Computed values

MgCl2(10-14), reaction Mg(py)2* + 2 Cl* → Mg vacancy + MgCl2(py)2(g) (py = pyridine) at a top Mg atom (originally bonded to 5 Cl), surface unit cell of 1.56 nm² by ωB97M-V//r2SCAN+rVV10 (remark: not checked against measurements; a state may be metastable) => etch product desorption energy 2.31 eV
organosilica glass (SiCOH) with Si:CH3 = 3:2 (model composition Si27C18O45H54), reaction Si-O + H2S → Si-SH + H-O of one molecule with one Si-O bond, attack at the Si of one SiO3C1 unit, 1.63 Å bond picked for low saddle-point energy, leaving O shared by 2 Si with a bridging angle of 140° by rev-vdW-DF2 on r2SCAN+rVV10 geometries (remark: barely checked against measurements; the glass is a bond-switching model; probably about 0.2 eV too low, to judge by coupled cluster on molecules) => transition-state energy relative to the gas-phase molecule and pristine glass 1.32 eV, barrier to reaction from the molecule's energetically most favourable state beside the bond 1.66 eV